## Ta adatom on a free-standing 1T-ZrS2 monolayer with a nearest-neighbour S divacancy across the layer, one vacancy in the top and one in the bottom face
RPBE on r2SCAN+rVV10 geometries results
remark: not checked against measurements; the empty opening is metastable; a trap on the path costs more to leave
cross-layer diffusion barrier starting at the landing site: 1.22 eV

## one Ni atom on free-standing pristine graphene, at 4% biaxial tension
RPBE on r2SCAN+rVV10 geometries results
remark: not checked against measurements
cross-layer diffusion barrier starting at the landing site: 5.47 eV

## one Y atom on free-standing monolayer 1H-TaS2 with O in place of one S of the upper face
RPBE on rev-vdW-DF2 geometries results
remark: not checked against measurements
ΔE‡ for downward passage through the sheet, relative to the landing site on the upper face: 3.73 eV
through-layer migration barrier for an atom landing on the lower face, relative to its landing site: 3.21 eV

## Au single atom on free-standing graphene with a V_C defect whose 3 nearest-neighbour atoms are substituted by N
RPBE on r2SCAN+rVV10 geometries results
remark: not checked against measurements
cross-layer diffusion barrier starting at the landing site: 3.43 eV

## one Ru adatom on unsupported graphene with a double vacancy whose 4 dangling bonds are each capped by one H
HSE06+rVV10 on r2SCAN+rVV10 geometries results
remark: not checked against measurements; a trap on the path costs more to leave; leaving the opening costs more
cross-layer diffusion barrier starting at the landing site: 0.29 eV

## single Nb adatom on a free-standing pristine 1H-WSe2 monolayer
r2SCAN+rVV10 results
remark: not checked against measurements; a trap on the path costs more to leave; assumes that the spin changes freely
cross-layer diffusion barrier starting at the landing site: 0.86 eV

## free-standing monolayer 1H-MoS2 with a 21.8°, S-S-bonded 5-7 tilt boundary and one adsorbed Rh atom
r2SCAN+rVV10 results
remark: not checked against measurements; a trap on the path costs more to leave; assumes that the spin changes freely; leaving the opening costs more
cross-layer diffusion barrier starting at the landing site: 0.76 eV

## one Hf adatom on free-standing monolayer 1T-PtSe2 with one Pt vacancy
r2SCAN+rVV10 results
remark: not checked against measurements; the atom pulls one of the sheet's from its place; the atom falls into the opening, which then holds it
ΔE‡ for downward passage through the sheet, relative to the landing site on the upper face: 0.00 eV

## Ni adatom on free-standing O-doped 1H-TaS2 monolayer (one upper-face S replaced by O)
r2SCAN+rVV10 on rev-vdW-DF2 geometries results
remark: not checked against measurements; noisy, as this method makes the sheet falsely magnetic
ΔE‡ for downward passage through the sheet, relative to the landing site on the upper face: 2.17 eV
through-layer migration barrier for an atom landing on the lower face, relative to its landing site: 2.66 eV

## Ir/1H-WS2 free-standing monolayer with one S2 double vacancy, both S atoms of a column removed (one Ir atom)
r2SCAN+rVV10 results
remark: not checked against measurements; leaving the opening costs more
cross-layer diffusion barrier starting at the landing site: 2.24 eV

## one Ir atom on free-standing graphene with a six-atom hole (one ring)
r2SCAN+rVV10 results
remark: not checked against measurements; the atom falls into the opening, which then holds it; leaving the opening costs more
cross-layer diffusion barrier starting at the landing site: 0.00 eV

## one Mo atom on free-standing pristine monolayer 1T-PtSe2
r2SCAN+rVV10 results
remark: not checked against measurements; a trap on the path costs more to leave
cross-layer diffusion barrier starting at the landing site: 0.06 eV

## one K adatom on free-standing graphene with a ring vacancy, i.e. six atoms of one hexagon missing
r2SCAN+rVV10 results
remark: not checked against measurements; leaving the opening costs more
cross-layer diffusion barrier starting at the landing site: 0.09 eV

## single Nb atom on freestanding monolayer h-BN with one B vacancy
rev-vdW-DF2 on r2SCAN+rVV10 geometries results
remark: not checked against measurements; assumes that the spin changes freely; leaving the opening costs more
cross-layer diffusion barrier starting at the landing site: 1.32 eV

## one Cl atom on free-standing monolayer h-BN with a divacancy
rev-vdW-DF2 on r2SCAN+rVV10 geometries results
remark: r2SCAN+rVV10 missed the one such barrier measured; bonds of the sheet break open; only between two bound sites, not for getting free; leaving the opening costs more; partly strain, at r2SCAN+rVV10's lattice constant
barrier height for translocation through the sheet starting from where it lands: 0.82 eV

## single Au adatom on free-standing pristine monolayer 1H-WSe2 under 6% biaxial tensile strain
rev-vdW-DF2 on r2SCAN+rVV10 geometries results
remark: not checked against measurements
cross-layer diffusion barrier starting at the landing site: 1.46 eV

## one Se atom on free-standing monolayer h-BN with a divacancy
RPBE-D3(0) on r2SCAN+rVV10 geometries results
remark: r2SCAN+rVV10 missed the one such barrier measured; bonds of the sheet break open; only between two bound sites, not for getting free; leaving the opening costs more; partly strain, at r2SCAN+rVV10's lattice constant
barrier height for translocation through the sheet starting from where it lands: 0.49 eV

## one Mn atom on free-standing monolayer h-BN with a four-atom hole (one N and its three neighbours) whose 6 rim atoms each carry one H
HSE06+rVV10 on r2SCAN+rVV10 geometries results
remark: not checked against measurements
cross-layer diffusion barrier starting at the landing site: 1.56 eV

## single Pb atom on S-deficient freestanding monolayer 1H-TaS2, one S atom removed from the top surface
rev-vdW-DF2 results
remark: not checked against measurements
ΔE‡ for downward passage through the sheet, relative to the landing site on the upper face: 5.81 eV
through-layer migration barrier for an atom landing on the lower face, relative to its landing site: 5.31 eV

## single Na atom on freestanding 1H-phase MoS2 monolayer with both S atoms removed from each of two neighbouring columns
HSE06+rVV10 on r2SCAN+rVV10 geometries results
remark: not checked against measurements
cross-layer diffusion barrier starting at the landing site: 3.53 eV

## one Sb atom on free-standing monolayer 1H-MoS2 with a 21.8° tilt boundary of pentagons and heptagons, with S-S bonds
RPBE on r2SCAN+rVV10 geometries results
remark: not checked against measurements
cross-layer diffusion barrier starting at the landing site: 1.49 eV

## one Na atom on free-standing monolayer 1H-WSe2 with one Se vacancy in the upper face
r2SCAN+rVV10 results
remark: not checked against measurements
ΔE‡ for downward passage through the sheet, relative to the landing site on the upper face: 6.28 eV
through-layer migration barrier for an atom landing on the lower face, relative to its landing site: 5.71 eV

## single Re atom on S-deficient freestanding monolayer 1H-TaS2, one S atom removed from the top surface
r2SCAN+rVV10 on rev-vdW-DF2 geometries results
remark: not checked against measurements; noisy, as this method makes the sheet falsely magnetic
ΔE‡ for downward passage through the sheet, relative to the landing site on the upper face: 2.24 eV
through-layer migration barrier for an atom landing on the lower face, relative to its landing site: 2.43 eV

## isolated Au atom on a suspended pristine 1T-ZrS2 monolayer
rev-vdW-DF2 on r2SCAN+rVV10 geometries results
remark: not checked against measurements
cross-layer diffusion barrier starting at the landing site: 2.05 eV